Computed values

1. ZnCdSe2 (space group P3m1): DFT (PBE) volume 26 Å³/atom